Q: What does PBEsol give for MoP (space group P63/mmc)?
A: The lowest optical phonon at the zone centre (negative if imaginary) is 122.5 cm⁻¹.

Q: What does EAM (force field) give for Pt2Co3Fe (space group P2/m)?
A: The lowest optical phonon at the zone centre (negative if imaginary) is 56.67 cm⁻¹.

Task: estimate the MGGAC result for CdCu2SiSe2Te2 (space group Fmm2) (remark: doubtful).
Answer: mean electron mass 0.28 m_e

Task: estimate the N12 result for MgRh2Al (space group Fm-3m).
Answer: density of states within about 0.2 eV of the Fermi level 0.289 states/eV per atom and mean Fermi velocity 8.016 10⁵ m/s

Task: estimate the evGW@r2SCAN result for Sr3AsBi (space group Pmmn).
Answer: computed band gap 1.12 eV

Q: What does optB88-vdW give for GaAgPdPt (space group Cmm2)?
A: The computed band gap is 0.00 eV.

Q: What does PBEsol give for cubic antiperovskite Mg3NAs?
A: The volume is 14.9 Å³/atom.

Task: estimate the G0W0+BSE result for cubic perovskite AlYO3 (space group Pm-3m).
Answer: refractive index at 589 nm with excitons 2.040
Experimentally, AlYO3 (Pnma) has a refractive index of 1.96.

Q: What does r2SCAN give for PbB2ZrS5O (space group P1)?
A: The computed band gap is 1.75 eV.

Q: What does r2SCAN give for AlW2C (space group P6_3/mmc)?
A: The lowest optical phonon at the zone centre (negative if imaginary) is 55.51 cm⁻¹.

Q: What does MACE-MPA-0 (machine-learned potential) give for BaCuGe3 (space group I4mm)?
A: The bulk modulus is 56 GPa.

Q: What does AM05 give for YAgOS (space group R-3m)?
A: The computed smallest direct gap is 1.160 eV.

Q: What does PBEsol give for AlGa4Sb3As2 (space group Imm2) (remark: doubtful: the gap is so narrow that the bands may be crossed or inverted)?
A: The computed smallest direct gap is 0.062 eV.

Q: What does r2SCAN+SOC give for Mo2Nb2CN2 (space group Imm2)?
A: The energy of formation is -0.62 eV/atom.

Task: estimate the PET-OMat-S (machine-learned potential) result for IrNiCu (space group I4mm) (remark: without LO-TO splitting).
Answer: top optical phonon 250 cm-1

Task: estimate the PET-OMat-S (machine-learned potential) result for Pt3Al (space group Fm-3m) (on the lattice of Cu3Al).
Answer: lowest optical phonon at the zone centre (negative if imaginary) 167.8 cm⁻¹

Task: estimate the r2SCAN result for Ga2Ni3Fe3 (space group Fmmm).
Answer: volume 11.8 Å³/atom

Q: What does PBEsol give for TaPt8 (space group I4/mmm) (-0.8% uniaxial strain along [100])?
A: The lowest optical phonon at the zone centre (negative if imaginary) is 94.69 cm⁻¹.

Task: estimate the r2SCAN result for NiPdAg2O4 (space group P2/m) (+2% biaxial strain in the (001) plane).
Answer: volume 12.8 Å³/atom

Task: estimate the r2SCAN result for ZnCaPH (space group R-3m).
Answer: lattice constant a 4.005 Å, lattice constant c 28.64 Å, density 3.442 g/cm³ and mean distance to the nearest neighbour 2.125 Å

Task: estimate the r2SCAN result for RhTa2Zr2 (space group I4/mmm).
Answer: resistivity times mean free path, ρλ (along c) 20.33 10⁻¹⁶ Ω m²

Q: What does PET-OMat-S (machine-learned potential) give for Nb2V (space group P-3m1)?
A: The volume is 16.8 Å³/atom.

Q: What does HSE06 give for Ga2Au2P2SbAs (space group P2)?
A: The density of states within about 0.2 eV of the Fermi level is 0.254 states/eV per atom.

Q: What does HSE06 give for Ga3AlPAs3 (space group R3m) (at 6 GPa)?
A: The change in volume is -6.543 %.

Q: What does PBEsol give for CuSrGe (space group P6_3/mmc)?
A: The density of states within about 0.2 eV of the Fermi level is 0.803 states/eV per atom.

Q: What does HSE06 give for Be2Si2PBi3 (space group C2)?
A: The energy of formation is 0.14 eV/atom.

Task: estimate the PBEsol on HSE06 bands + spin-orbit coupling result for Cd2STe (space group P-4m2) (ε_[100] = +3.6%, uniaxial) (remark: doubtful).
Answer: electron mobility at 300 K (mean over directions) 639.5 cm²/(V s), electron mobility at 300 K (along the stress) 636.1 cm²/(V s), electron mobility at 300 K (across the stress, on average) 641.2 cm²/(V s), hole mobility at 300 K (mean over directions) 77.31 cm²/(V s), hole mobility at 300 K (along the stress) 47.25 cm²/(V s) and hole mobility at 300 K (across the stress, on average) 92.34 cm²/(V s)

Q: What does r2SCAN give for NbSi2 (space group Cmcm) (+1.2% biaxial strain in the (001) plane) (remark: without LO-TO splitting)?
A: The top optical phonon is 439 cm-1.

Task: estimate the r2SCAN result for GaCuSeTe (space group I2_12_12_1) (remark: without LO-TO splitting).
Answer: top optical phonon 222 cm-1

Task: estimate the PBEsol result for rhombohedral AlLaO3 (space group R-3c) (remark: without LO-TO splitting).
Answer: top optical phonon 755 cm-1

Q: What does PET-MAD-S 1.6 (machine-learned potential) give for ZnMgSe2 (space group R-3m) (-2% equibiaxial strain in (0001))?
A: The volume is 19.2 Å³/atom.

Q: What does PBEsol give for WIn2PO8 (space group Cmmm)?
A: The volume is 11.0 Å³/atom.